{"formula": "CaOsS3", "sg": "Pnma, #62", "xc": "MACE-MPA-0 (machine-learned potential)", "lowest optical phonon at the zone centre (negative if imaginary) [cm⁻¹]": -48.09}
{"formula": "ordered Ge0.75Si0.25", "sg": "R3m, #160", "case": "-1.2% (11-20) biaxial strain", "xc": "GFN1-xTB (tight binding)", "lowest optical phonon at the zone centre (negative if imaginary) [cm⁻¹]": 54.16}